Computed values

TASK run on oxygen interstitial near the heterointerface of an amorphous Al2O3 film on amorphous InGaZn4O7, 0.7 Å into the amorphous Al2O3 from interface 1, bonded to 1 Al + 3 Zn at charge +1, bonded to 1 Al + 1 Ga + 1 Zn at charge -2 (remark: one site in one model; a metastable level in HSE06; the glass itself may hold the carrier; not converged with the cell's size; the same calculation in HSE06 missed its lab check) finished: (-1/-2) charge transition level above the a-InGaZn4O7 VBM = 0.48 eV